DFT results

Within r2SCAN shifted to the HSE06 gap, AgRuTeO6 (space group P-31c) is found to have a calculated onset above band gap of 0.04 eV, an onset of direct absorption at 10 per μm of 1.52 eV, a direct absorption at 589 nm of 34 per μm and an efficiency of an ideal solar cell 0.5 μm thick by direct absorption of 29.6 %.
Nb$_{4}$Ti$_{2}$C$_{3}$As$_{3}$ (space group C2/c, #15) was studied in r2SCAN meta-GGA, where its resistivity times mean free path along worst axis equals 23.3 ×10⁻¹⁶ Ω m².
Within r2SCAN meta-GGA, Pd$_{6}$YNaO$_{8}$ (space group Pm-3, #200) is found to have an absorption of a small sphere in water (400 to 700 nm) of 17 μm²/μm³ and an absorption of a small sphere in water (700 to 1350 nm) of 5.0 μm²/μm³.
Zr3CuAl3Si2 (space group P-62m) was studied in r2SCAN meta-GGA, where its elastic constant (C11) equals 225 GPa, its elastic constant (C12) equals 96.9 GPa, its elastic constant (C13) equals 89.5 GPa, its elastic constant (C33) equals 221 GPa and its elastic constant (C44) equals 113 GPa.
Within r2SCAN meta-GGA, BaYPuO6 (space group P-31c) is found to have a magnetic moment of 0.1 μB per atom.
Sn$_{3}$Pd$_{4}$Ca$_{2}$As (space group P-4m2, #115) was studied in r2SCAN meta-GGA, where its field gradient Vzz (Ca) equals -0.63 ×10²¹ V/m², its field gradient's asymmetry (Ca) equals 0.88, its quadrupole coupling size (Ca) equals 0.625 MHz, its highest NQR line (Ca) equals 0.123 MHz, its field gradient Vzz (As) equals -9.11 ×10²¹ V/m² and its field gradient's asymmetry (As) equals 0.00.
CaSb$_{2}$ (space group Cmcm, #63) was studied in r2SCAN+rVV10, where its mean Bader basin volume (Ca) equals 14.6 Å³ and its mean Bader basin volume (Sb) equals 34.8 Å³.
Within r2SCAN meta-GGA, Ga$_{8}$Mg$_{3}$Ca$_{3}$ (space group Immm, #71) is found to have an interband ε2 (3 eV) of 18 and an interband ε2 (5 eV) of 4.5.
Na4NpS5 (space group I4/m) was studied in r2SCAN meta-GGA, where its hole mass (in the ab plane) equals 9.1 m_e and its hole mass (along c) equals 13 m_e.
Within r2SCAN+rVV10, Bi$_{6}$Sn$_{2}$Sr$_{5}$ (space group Pbam, #55) is found to have a mean Bader basin volume (Sr) of 21.6 Å³, a mean Bader basin volume (Sn) of 32.3 Å³ and a mean Bader basin volume (Bi) of 49.4 Å³.
Within HSE06 hybrid DFT, NiCa$_{3}$Cl$_{8}$ (space group R-3m, #166) is found to have a calculated band gap of 4.5 eV.
Cu$_{2}$PtPd$_{3}$ (space group Cmmm, #65) was studied in r2SCAN meta-GGA, where its colour CIELAB (L*) equals 86, its colour CIELAB (a*) equals 0.00, its colour CIELAB (b*) equals 6 and its colour CIELAB (C*) equals 6.
Within r2SCAN meta-GGA, ThPa3O8 (space group R-3m) is found to have a plasma frequency of 1.63 eV, a rms Fermi velocity of 1.75 ×10⁵ m/s, a resistivity times mean free path of 36.1 ×10⁻¹⁶ Ω m², a lowest plasma frequency of 0.51 eV, a highest plasma frequency of 1.96 eV and a resistivity times mean free path along best axis of 24.7 ×10⁻¹⁶ Ω m².
Within r2SCAN+rVV10, EuAu$_{3}$(CN)$_{6}$·3H$_{2}$O (space group P6$_{3}$/mcm, #193) is found to have an electrons per atom (filled shells, C 2p) of 2.6, a band centre from the Fermi level (filled shells, C 2p) of -4.28 eV, an electrons per atom (filled shells, O 2p) of 5.0, a band centre from the Fermi level (filled shells, O 2p) of -5.00 eV, an electrons per atom (filled shells, N 2p) of 3.6 and a band centre from the Fermi level (filled shells, N 2p) of -3.78 eV.
Within HSE06 hybrid DFT, SnCs$_{2}$Sb$_{2}$S$_{6}$ (space group P-3, #147) is found to have a calculated least direct gap of 2.14 eV, a calculated band gap with spin-orbit coupling of 1.99 eV and a calculated least direct gap with spin-orbit coupling of 2.14 eV.
Ta3SiC2 (space group P63/mmc) was studied in r2SCAN meta-GGA, where its bulk modulus equals 265 GPa.